Compound & Space group & Case & Method & Remark & Work function [eV] \\
\hline
Au5Cu & P-62m & (10-10) surface, 4.2 Å film & optB88-vdW & doubtful & 5.62 \\